Within rev-vdW-DF2, the band of the rock of CH3 bonded to three Ru (the higher in wavenumber of 2 such; one mode per cell) at the reacting site after the step OMe* → O* + CH3* (earlier: OMe is adsorbed alone) on bare Ru(0001) (1.0 nm² cell) (remark: not checked against measurements; the product may have lower forms) is found to have a surface-normal component of the infrared intensity per cell of 0.0 km/mol.
Within rev-vdW-DF2, the band of the Hf-Cl stretch of Cl bonded to Hf (mixed with the Cu-O stretch of O bonded to three Cu and Hf; one mode per cell) at the reacting site after the step HfCl4 → HfCl3* + Cl* on clean Cu$_2$O(111) (cell covering 1.2 square nanometres) (remark: not checked against measurements; another termination may be more stable; the product may have lower forms; less sure, as it couples to atoms that were held) is found to have a surface-normal component of the infrared intensity per cell of 25 km/mol.
The band of the antisymmetric C-H stretch of CH3 bonded to Si (6 modes per cell) at the reacting site before the step O-SiMe3* + MgCp2 → O-Mg(C5H5)* + Si(C5H5)Me3 (earlier: SiMe3(NMe2) binds at O-H and loses NMe2 as HNMe2) on α-cristobalite SiO$_2$(101) surface with 4.9 single silanol groups per nm² (cell covering 1.6 square nanometres) was studied in rev-vdW-DF2 (remark: not checked against measurements), where its surface-normal component of the infrared intensity per cell equals 14 km/mol.
The band of the wag of CH2 bonded to C and N (mixed with the umbrella of CH3 bonded to C; 5 modes per cell) at the reacting site after the step Si-H* + Hf(NEt2)4 → Si-Hf(NEt2)3* + HNEt2 on H-saturated Si(100)-2×1 (two H per dimer, one on each Si) (cell covering 1.2 square nanometres) was studied in GGA-PBEsol (remark: not checked against measurements; the product may have lower forms), where its surface-normal component of the infrared intensity per cell equals 6.0 km/mol.
The band of the free N-H stretch of hydrogen-bonded NH2 bonded to Si (one mode per cell) at the reacting site before the step N-HfCl(NH2)2* + NH3 → N-Hf(NH2)3* + HCl (earlier: HfCl4 binds at N-H and loses Cl as HCl, then NH3 replaces the grafted group's Cl with NH2, releasing HCl (twice)) on β-Si$_3$N$_4$(0001) functionalized with NH$_2$ at 6.0/nm² and NH at 6.0/nm² (cell covering 1.5 square nanometres) was studied in r2SCAN+rVV10 (remark: not checked against measurements), where its surface-normal component of the infrared intensity per cell equals 0.9 km/mol.
Within GGA-PBEsol, the band of the bend of OH bonded to Hf (one mode per cell) at the reacting site before the step O-H* + TaCl5 → O-TaCl4* + HCl on hydroxylated m-HfO$_2$($\bar{1}$11) (2.3 terminal OH and 2.3 μ-OH per nm²) (cell covering 1.3 square nanometres) (remark: not checked against measurements) is found to have a surface-normal component of the infrared intensity per cell of 16 km/mol.
The band of the O-H stretch of hydrogen-bonded OH bonded to two Al (the higher in wavenumber of 2 such; one mode per cell) at the reacting site before the step O-H* + HfCl4 → O-HfCl3* + HCl on a-Al$_2$O$_3$ terminated by OH at an areal density of 7.2 nm⁻² (cell covering 1.1 square nanometres) was studied in GGA-PBEsol (remark: not checked against measurements; one small patch, and a learned potential made the glass; other bonds also changed, which the equation doesn't show; rough, from few k-points), where its in-plane IR intensity per cell (x + y) equals 120 km/mol.
Within rev-vdW-DF2, the band of the torsion of CH3 bonded to N (one mode per cell) at the reacting site after the step Hf(NMe2)4 → Hf(NMe2)3* + NMe2* on clean GaN(10$\bar{1}$0) (cell covering 1.0 square nanometres) (remark: not checked against measurements; the product may have lower forms) is found to have a surface-normal component of the infrared intensity per cell of 0.0 km/mol.
The band of the O-H stretch of OH bonded to two Zr (4 modes per cell) on hydroxylated m-ZrO$_2$(001) surface at a bridging OH coverage of 7.5 nm⁻² (cell covering 1.1 square nanometres) was studied in HSE06-D3(BJ) (remark: not checked against measurements), where its surface-normal component of the infrared intensity per cell equals 53 km/mol.
Within r2SCAN+rVV10, the band of the wag of SiH2 bonded to N and O (one mode per cell) at the reacting site before the step O-SiH2(NHtBu)* + H2O → O-SiH2(OH)* + tBuNH2 (earlier: SiH2(NHtBu)2 binds at O-H and loses NHtBu as tBuNH2) on amorphous InGaZnO4 with 6.9 OH per nm² (1.2 nm² cell) (remark: not checked against measurements; one small patch, and a learned potential made the glass) is found to have a surface-normal component of the infrared intensity per cell of 1.4 km/mol.
Within GGA-PBEsol, the band of the bend of CH bonded to two C, Ir and Pt (mixed with the bend of CH bonded to two C and Pt; C-C stretch of CH bonded to two C and Pt; the 2nd highest in wavenumber of 4 such; one mode per cell) at the reacting site after the step Pt(MeCp)Me3 → C9H15Pt* + H* (Pt(MeCp)Me3 dissociates at a C-H bond of the ring's methyl) on Ir(111) surface with a (2×2) overlayer of O in fcc hollows at 0.25 ML coverage (cell covering 1.0 square nanometres) (remark: not checked against measurements; the product may have lower forms) is found to have a surface-normal component of the infrared intensity per cell of 0.1 km/mol.